Calculated properties

## RbFeCl3 (space group Pm-3m)
r2SCAN results
mean atomic volume: 24.0 Å3/atom

## orthorhombic SnCo$_3$Y$_3$ (space group Cmcm, orthorhombic)
HSE06 results
remark: doubtful: the cell isn't fully relaxed
mean atomic volume: 21.9 Å3/atom